crystal  symmetry  case  method  remark  result
one F atom replacing one O atom in amorphous In-Zn oxide (In:Zn atomic ratio 2:1)  -  O site, d(In–O) = 2.05, 2.11, 2.13 Å in the defect-free cell, E_F = E_CBM, chemical potentials from ½F2 and ½O2  DD-PBE0  a learned potential made the glass; not checked against measurements; one site in one model  formation energy of the defect in the +1 charge state -0.96 eV; formation energy of the defect in the -1 charge state -0.44 eV
bare anatase TiO2(101)  -  ordered monolayer of the amine C4H11N (R-NH2 → RNH2*, R = butyl), 2.58 molecules per nm², 1 per cell  rev-vdW-DF2  this kind of calculation missed its lab check  d_SAM (top uncoated-surface atom to top adsorbate atom, excl. H) 3.3 angstrom
V_O + N near the interface of a-Al2O3 on a-InGaZnO4  -  1.5 Å from interface 1 on the amorphous InGaZnO4 side  TASK  one site in one model; a metastable level in HSE06; the glass itself may hold the carrier; includes a wider rearrangement of the stack; the same calculation in HSE06 missed its lab check  thermodynamic charge-state transition energy (0/-1) measured from the valence band top of amorphous InGaZnO4 0.56 eV
cyclo[C(C(C)(CH3))CHCHC(CO)CHCH]* → cyclo[C(C(C)(CH2))CHCHC(CO)CHCH]* + H* on Ru(10-11)  -  -  harmonic transition-state theory on optB88-vdW//rev-vdW-DF2  the same calculation in rev-vdW-DF2 missed its lab check on barriers  log10 k_f(200 °C) in s⁻¹ 5.4; log10 k_f(300 °C) in s⁻¹ 6.7; log10 k_f(400 °C) in s⁻¹ 7.6; base-10 logarithm of the per-site reverse rate constant in s⁻¹ at 300 °C and unit coverages 4.6
a free-standing (110) film of 4 cation layers cut from tetragonal (P42/nmc) Hf0.5Zr0.5O2  -  indexed on a 3.6 × 3.6 × 5.2 Å cell, Hf and Zr in alternate planes, bare, held to its symmetry  r2SCAN+rVV10  not checked against measurements; keeps its phase only while its symmetry is held; the k-mesh can miss a band edge  E_vac − E_CBM(bulk) averaged over both faces 3.51 eV
antipolar orthorhombic (Pbca) ZrO2 with Mg on 3.12% of the cation sites and compensating vacancies on 1.56% of the O sites  -  clamped to the polar phase's (111) plane at -3% biaxial strain, in its own lowest orientation, one quasi-random Zr31MgO63 cell  r2SCAN meta-GGA  not checked against measurements  shortest cell edge in the pseudocubic setting 5.002 angstrom; intermediate pseudocubic lattice constant 5.061 angstrom; longest edge of the pseudocubic cell 5.208 angstrom
HfO2:Al (Pca2₁, Al on 12.5% of cation sites, 3.12% of O sites vacant for charge balance), dopants filling adjacent (010) cation planes in turn  -  no applied stress, Hf28Al4O62 supercell, polarity inversion in 32 f.u. via the lowest-energy unconstrained route found  HSE06 on r2SCAN+rVV10 geometries  -  theoretical bandgap (at the transition state) 5.62 eV
the gas-phase reaction HfEtCl3 → HfCl3 + Et  -  -  a collision-limit estimate on PBE0-D3(BJ)  not checked against measurements  upper bound on log10(k∞/s⁻¹) at 200 °C -13.4; upper bound on log10(k∞/s⁻¹) at 300 °C -7.8; upper bound on log10(k∞/s⁻¹) at 400 °C -3.8
the gas-phase dissociation TaCl5(PMe3) → TaCl4(PMe3) + Cl  -  -  B2GP-PLYP-D3(BJ)//ωB97X-D3(BJ)  not checked against measurements  energy required to break the bond at T = 0 K 3.82 eV
indium zinc oxide (amorphous, 1 In per 2 Zn)  -  In atom (with a share of the trapped electrons; neighbours O at 2.07, 2.11, 2.26 and 2.33 Å; nearest metal In at 3.05 Å; 2.78 Å from the defect) at interstitial H (charge -1; as a hydroxyl; nearest metals Zn at 2.4 Å, Zn at 2.5 Å, In at 2.6 Å, In at 2.6 Å and In at 2.8 Å)  r2SCAN meta-GGA  such values missed their lab check, which had only other elements; a learned potential made the glass; it may ionize in a larger cell; metals trap two of the electrons, and in HSE06 such forms are almost never as stable as charge +1; includes a lasting rearrangement of the glass; the sign means little, as η is near 1  ¹¹⁵In NQCC (C_Q) -224 MHz; quadrupolar asymmetry parameter η_Q 0.95
gaseous AlC8H22N3, the monomer of Al2(NHtBu)2(NMe2)4  -  from the crystal with space group P21/c, 2 formula units per primitive cell  rev-vdW-DF2  -  net dipole moment 0.44 D
Pca2₁ ZrO2 with 6.25% In on cation sites, compensated by vacancies on 1.56% of O sites  -  zero stress, one Zr30In2O63 special quasirandom structure (SQS)  r2SCAN+rVV10  -  average Born effective charge of In 3.66 e; average Born effective charge of Zr 5.34 e; average Born effective charge of O -2.66 e
4H-carborundum  -  iron-on-silicon substitution, 4H, charge state +1, S = 3/2, hexagonal Si site, approximately C_3v symmetry  r2SCAN on HSE06 geometries  the ground state is unsure  net unpaired spin on all carbon atoms combined -0.14 electrons; net unpaired spin on all iron atoms combined 2.91 electrons; net unpaired spin on all silicon atoms combined 0.23 electrons
SiMe3Cl adsorbed on Si0.5Ge0.5(100)-(2×1), with one H on each dimer atom  -  coverage 0.82 per nm², intact  r2SCAN+rVV10 in VASP  not checked against measurements; one random arrangement of the alloy  binding energy to the surface (negative if bound) -0.34 eV
O vacancy in a stack of orthorhombic Hf0.5Zr0.5O2 between W(001) electrodes with 6.0 more O per nm²  -  1.4 Å from the outermost atomic plane of the electrode at interface 2, coordinated by 1 Hf and 2 W, 7.5×10¹³ cm⁻²  DFT (PBEsol)  one site in one model; the defect moves or rebonds away from this site; includes another atom's leaving its site; not checked against measurements  E_f at the electrode's E_F (O2 molecule reference) 3.69 eV; ΔE_scav for O from this site to an interstitial position in the bulk-like part of the electrode (< 0 favourable) 3.35 eV; ΔE for O transfer from this site to the nearest interface (negative = exothermic) 0.29 eV
gas-phase ion-pair formation e⁻ + AlMe2(PH3) → AlMe2⁻ + PH3⁺ + e⁻  -  -  PBE0-D3(BJ)//ωB97X-D3(BJ)  not checked against measurements  0 K thermochemical limit for the reaction 9.45 eV
intermediate in the aqueous cleavage of the Si-O bond of Si(OH)3-OC2H5 (a cluster model of deposited SiO2) by acid hydrolysis with H3O⁺  -  3 further explicit waters, etchant at 1 mol/L, associative path; at this point: adduct  B3LYP-D4/C-PCM  -  length of the Si–O bond to the leaving group 1.831 angstrom
polar orthorhombic (Pca21) ZrO2 with Gd on 6.25% of the cation sites and compensating vacancies on 1.56% of the O sites  -  (111) film at 0% biaxial strain, one quasi-random Zr30Gd2O63 cell, single domain, axis 1 the long one and 3 along the polarization as counted from fluorite  DFT-LDA  not checked against measurements  piezoelectric charge constant d33,f of a clamped film, perpendicular to the film plane -0.03 pm/V
AlCp adsorbed on Al/Co-terminated CoAl(110)  -  -  r2SCAN+rVV10//rev-vdW-DF2  the same calculation in rev-vdW-DF2 missed its lab check; the slab's lower magnetic state isn't used  formation energy (against AlCp(g)) -3.49 eV; formation energy w.r.t. Al(s) + CH4(g) + H2(g) 4.25 eV
a 3-atom Cu cluster on bare InP(110)  -  lowest heaped or upright form  r2SCAN+rVV10  an atom lies within the surface  minimum Cu–Cu distance within the cluster 2.34 angstrom; shortest bond length to surface P 2.21 angstrom; cluster charge by Bader (QTAIM) partitioning 0.28 e; net Hirshfeld spin moment of the cluster 0.3 μ_B; adhesion energy relative to the free cluster frozen in its supported geometry (positive = bound) 6.60 eV
the gas-phase ion-pair formation e⁻ + HfF2(OH) → HfF2⁺ + OH⁻ + e⁻  -  -  B2GP-PLYP-D3(BJ)//ωB97X-D3(BJ)  not checked against measurements  0 K thermochemical limit for the reaction 11.51 eV
the reaction Rh(C2H4)2(Cp)* → Rh(C2H4)2* + (Cp)* on Al/Rh-terminated RhAl(110)  -  -  harmonic transition-state theory on r2SCAN+rVV10//rev-vdW-DF2  the same calculation in rev-vdW-DF2 missed its lab check on barriers; the saddle is mainly another motion than the bond's breaking  log10 k_f(200 °C) in s⁻¹ 1.9; log10 k_f(300 °C) in s⁻¹ 3.7; log10 k_f(400 °C) in s⁻¹ 5.0; base-10 logarithm of the per-site reverse rate constant in s⁻¹ at 300 °C and unit coverages -11.3; log10 of the reactive sticking coefficient at 300 °C -5.6
the reactant complex of the gas-phase oxidative addition Ru(Me-amd)2(CO) + H2O → RuH(Me-amd)2(OH)(CO)  -  singlet; Me-amd: N,N'-dimethylacetamidinate  ωB97X-D3(BJ)  -  length of the O–H bond that is cleaved in the reaction 0.98 angstrom; O-H Mayer bond order (bond broken by the reaction) 0.94; Ru–O distance (bond formed in the reaction) 2.24 angstrom; Ru–O Mayer BO (bond made in the reaction) 0.34; Ru–H distance (bond formed in the reaction) 2.45 angstrom; Ru–H Mayer BO (bond made in the reaction) 0.04
Ta segregant at the Σ11 (113)[1-10] STGB in fcc Rh  -  solute coverage of one atom per 0.84 nm²  r2SCAN meta-GGA  this method missed its lab check  ΔE_seg for the most stable segregation site, bulk Rh substitutional reference (negative = attractive) -0.02 eV
product complex of the gas-phase protolysis Ir(acac)3 + HCl → Ir(acac)2Cl + Hacac  -  singlet; Hacac: acetylacetone (enol), acac: acetylacetonate  ωB97X-D3(BJ)  -  entropy difference ΔS vs. free reactants (298 K, 1 bar) -126.6 J/(mol K); sum of Hirshfeld charges on the atoms of the first reactant 0.18 e
amorphous oxide with a metal composition of In:Ga:Zn = 1:3:2  -  O atom (neighbours Ga at 1.86 Å (which has 3 O), Ga at 1.89 Å (4 O), In at 2.24 Å (5 O); 3.12 Å from the defect) at an O vacancy (charge +1; the missing O was bonded to 1 In, 1 Ga and 1 Zn; nearest metals Ga at 1.7 Å, Zn at 2.0 Å, In at 2.5 Å, Ga at 3.1 Å and In at 3.5 Å)  HSE06 on r2SCAN geometries  a learned potential made the glass; this form is never the stable one in HSE06  local s spin magnetization inside the PAW sphere 0.006 electrons; p-projected spin density integrated over the atomic PAW sphere 0.070 electrons
gas-phase reaction Hf(NMe2)(OMe)3 → Hf(OMe)3 + NMe2  -  -  ωB97M(2)//PBE0-D3(BJ)  not checked against measurements  bond dissociation energy at 298 K (as an enthalpy) 376.1 kJ mol⁻¹
SiO2(101) (α-cristobalite) with a surface hydroxyl density of 4.9 nm⁻² in the form of single silanols  -  etch step (*O)2SiF2 + H2O(g) → (*O)SiF2(OH) + *OH (H2O breaking the Si-O back bond; once the site has reacted with 1 HF), cell area 1.63 nm²  rev-vdW-DF2//r2SCAN+rVV10  not checked against measurements  adsorption energy of the unreacted molecule (negative = exothermic) -0.66 eV; energy change from the separated reactants to the product -0.14 eV; lowest reaction energy found among the sites, separated reactants to product -0.26 eV
(La, P) co-doped anatase TiO2 (1 La_Ti + 1 P_Ti in 8 f.u.)  -  lowest-energy configuration in the search, zero-stress geometry, symmetry P1, a ≤ b along the parent anatase axes, single-domain crystal at constant strain, 0 K  r2SCAN+rVV10 with PBEsol's Born charges and ε∞  this method missed its lab check; the anatase cell is probably only metastable; the anatase cell is partly reconstructed  smallest principal value of the zero-frequency dielectric tensor 17.9; middle eigenvalue of the static dielectric tensor 27.7; max. principal static k-value 38.4
monoclinic ZrO2  P21/c  vacancy of O, charge -1, spin 1/2, on the O site with 4 Zr at a mean 2.21 Å, about C1 symmetry, nucleus: Zr with 6 O at 2.07 to 2.26 Å, 3.43 Å from the atom with the most spin  PBEsol on HSE06 geometries  hardly checked against measurements for such a metal; much of the isotropic part may be the PAW potential's error; the isotropic part is numerically unsure by about 3 MHz; the orbital term is left out, and may be large; the isotropic part lacks core polarization  ⁹¹Zr isotropic hyperfine coupling constant -10.7 MHz
polar orthorhombic (Pca21) Hf0.5Zr0.5O2 with Ga on 6.25% of the cation sites and compensating vacancies on 1.56% of the O sites  -  (001) film at -2% biaxial strain, one quasi-random Hf15Zr15Ga2O63 cell, uniform polarization reversal with the polar and spacer layers swapping roles  DFT (PBEsol)  the same calculation in r2SCAN+rVV10 missed its lab check; real films switch at far lower fields  intrinsic coercive field from the maximum slope of the switching path, forward 8.7 MV/cm; theoretical intrinsic coercivity from the steepest slope of the polarization-reversal path, backward 6.6 MV/cm
bare (111)-oriented copper surface  -  O atom (in CO; bonded to C) of reacted tricarbonyl(1,3-cyclohexadiene)ruthenium (split into C8H8O2Ru (on Cu) and CO (on Cu)), surface coverage 1.14 nm⁻²  PBEsol ΔSCF on r2SCAN+rVV10 geometries  its lab check passed, but had no case like this; other products may be lower  O 1s BE (vs. E_F, one-point calibration to experiment) 531.47 eV